With LDA, we obtain for Ni5Sn (Cmmm) a N(E) within ~0.2 eV of EF of 1.442 states/eV per atom.
Calculations on Fe7Ga (I4/mmm, No. 139) with HSEsol yield a net magnetization of 2.49 μB/atom.
With r2SCAN, we obtain for Y6In2O (Fm-3m, No. 225) an incompressibility of 65 GPa.
Calculations on InF (Fm-3m, No. 225) with PBEsol yield a hole conductivity effective mass (directional harmonic mean) of 0.175 m0.
Calculations on Zn2Pb2SnSe5 (I4/mmm, No. 139) (at 4 GPa) with r2SCAN yield a N(E) within ~0.2 eV of EF of 0.092 states/eV per atom.
With r2SCAN, we obtain for ordered YP0.2As0.8 (Immm, No. 71) an a of 4.097 Å, a unit cell dimension b of 5.797 Å, a c-axis length of 20.49 Å, a density of 5.289 g/cm³, an average nearest-neighbor distance of 2.886 Å and a shortest P–neighbor distance in the first coordination shell of 2.860 Å.
With PET-MAD-S 1.6 (machine-learned potential), we obtain for Zn3Ga2Se6 (R3, No. 146) a ΔEf of -0.79 eV per atom.
Calculations on C18H16N2O4 (P-1) (-1% biaxial strain in the (100) plane) with HSE06+D3 yield a calculated bandgap of 3.54 eV.
With HSE12s, we obtain for CuAuLi8 (I41/a) (-1% biaxial strain in the (001) plane) a calculated bandgap of 0.00 eV.
With r²SCAN+D3(BJ), we obtain for PtS2Cl6 (P-1) (remark: doubtful) a hole conductivity effective mass (directional harmonic mean) of 1.739 m0.
Calculations on Na2AgPS4 (I-4, No. 82) with PBEsol yield a calculated bandgap of 1.67 eV.
With AM05, we obtain for Cr2P (Pnma, No. 62) a N(E) within ~0.4 eV of EF of 1.042 states/eV per atom, an electron spin polarization in an energy window around EF of 1.33 % and a maximum site-projected spin moment of 1.067 Bohr magnetons.
Calculations on Ti2CN (C2/m, No. 12) (-3% uniaxial strain along [100]) with r2SCAN yield an a of 9.744 Å, a unit cell dimension b of 3.049 Å, a c-axis length of 5.279 Å, a density of 5.232 g/cm³, an average nearest-neighbor distance of 2.116 Å and a shortest C–neighbor distance in the first coordination shell of 2.113 Å.
Calculations on CdCN2 (R-3m) (-0.8% biaxial strain in the (0001) plane) with PBEsol yield an electron effective mass of 0.70 m0.
Calculations on B5AlN4P2 (R3, No. 146) (+1% biaxial strain in the (0001) plane) with AM05 yield an electron effective mass of 0.78 m0.
Calculations on Pb2Si7C (R3m, No. 160) with PBEsol yield a ΔEf of 0.40 eV per atom.